Computed values

Task: estimate the HSE06 ΔSCF on r2SCAN+rVV10 geometries result for a surface N atom (bonded to 2 Si, and to Ni of the adsorbate; 1.5 Å below the adsorbate-free surface's top heavy atom) beside the adsorbed product of the step N-H* + NiCp2 → N-Ni(C5H5)* + CpH on β-Si3N4(0001) surface with 6.0 NH2 and 6.0 NH groups per nm² (adsorbed at a surface density of 0.67 × 10¹⁴ per cm²) (remark: its lab check passed, but had no case like this; the product may have lower forms).
Answer: EB(N 1s) (adsorbate-free surface E_vac = 0, calibrated to one experimental line) 399.52 eV and N 1s core-level shift with respect to the substrate line -0.92 eV

Task: estimate the r2SCAN result for an O atom (bonded to 4 In; 3.92 Å from the defect) (the lower in coupling of 2 such) at two interstitial H from a split H2 (charge 0; as one H on metal and a hydroxyl; the metals nearest to either H are In at 1.8 Å, In at 2.6 Å, In at 2.6 Å, In at 2.6 Å and In at 2.7 Å) in amorphous In-Ga-Zn oxide (In:Ga:Zn = 4:1:1) (remark: such values missed their lab check; a learned potential made the glass).
Answer: electric quadrupole coupling constant C_Q of the O-17 nucleus 2.58 MHz and quadrupolar asymmetry parameter ηQ 0.51

Q: What does r2SCAN+rVV10 give for the etch step (*O)Si(OH)3 + H2O(g) → *OH + Si(OH)4(g) (H2O breaking the last Si-O back bond; once the site has reacted with 2 H2O) on amorphous Si2N2O with 1.7 NH2, 3.4 OH and 3.4 NH per nm² (at the Si that starts bonded to O at 1.62, O at 1.62, O at 1.63 and O at 1.63 Å, whose 1.62 Å bond breaks, 1.18 nm² cell) (remark: its edge-sharing tetrahedra may be unusually reactive; one patch of a glass that a learned potential made; one site of one small amorphous model; the surface is metastable, as it has a lower form)?
A: The newly formed O–H bond distance in the product state is 0.96 angstrom.

Task: estimate the PBE0-D3(BJ)/SMD//B3LYP-D4 result for the aqueous cleavage of the Si-Ge bond of SiH3-GeH3 (a cluster model of SiGe) by F⁻ with NH4⁺ (3 further explicit waters, etchant at 1 mol/L, its parts already together, associative path) (remark: this method missed its lab check).
Answer: Gibbs energy ΔG of the post-reactive complex relative to the reactants at infinite separation (25 °C) -5.5 kJ/mol